DFT-r2SCAN run on La4Pd12As (space group Im-3m) finished: EFG tensor eigenvalue V_zz for La = -0.70 ×10²¹ V/m², η of the EFG at La = 0.00, magnitude of the La quadrupole coupling constant = 3.48 MHz, position of the highest-frequency peak in the lanthanum NQR spectrum = 0.745 MHz, EFG tensor eigenvalue V_zz for As = 0.00 ×10²¹ V/m²
DFT-r2SCAN run on SrCu2GaSe4 (space group No. 121) finished: DOS(E_F) = 0.46 per eV per atom
DFT-r2SCAN run on YPTe (space group No. 62) finished: EFG tensor eigenvalue V_zz for P = -12.1 ×10²¹ V/m², η of the EFG at P = 0.60
DFT-r2SCAN run on CrPt2Cu (space group Pmmm) finished: computed band-gap energy (incl. SOC) = 0.00 eV
r2SCAN+rVV10 run on K2SrCu2Cl6 (space group No. 12) finished: electron effective mass for density of states calculations = 0.49 mₑ, effective DOS N_c (T = 300 K) = 8.5e+18 cm^-3, energy separation between the two lowest conduction bands = 0.91 eV, m_h* = 5.1 mₑ, hole density-of-states effective mass = 5.9 mₑ, effective density of states in the valence band at 300 K = 3.6e+20 cm^-3
DFT-r2SCAN run on TaPdPtCu (space group No. 119) finished: Ta 5d PDOS per atom integrated over occupied states = 3.9, centre of gravity of the occupied Ta 5d states with respect to the Fermi energy = -3.64 eV, Pd 4d PDOS per atom integrated over occupied states = 9.2, centre of gravity of the occupied Pd 4d states with respect to the Fermi energy = -4.40 eV, Pt 5d PDOS per atom integrated over occupied states = 8.9, centre of gravity of the occupied Pt 5d states with respect to the Fermi energy = -4.59 eV
DFT-r2SCAN run on SrCu2Zn2 (space group No. 15) finished: Bader volume averaged over Sr sites = 20.0 Å³, Bader volume averaged over Cu sites = 18.0 Å³, Bader volume averaged over Zn sites = 20.8 Å³
r2SCAN+rVV10 run on C14H10Hg2S2 (space group No. 2) finished: E_f = 0.2 eV atom⁻¹